Computed values

| Compound | Space group | System | Functional | Result |
|---|---|---|---|---|
| Al2SnTe | I-42d | fixed Al2SnSe cell | r²SCAN | mean distance to the nearest neighbour 2.570 Å; mean distance from the Te site to its 4 nearest neighbours 2.642 Å |
| double perovskite LiLa2RuO6 | - | +1.2% biaxial strain parallel to (001) | GGA-PBEsol | magnetic moment 0.30 μB per atom |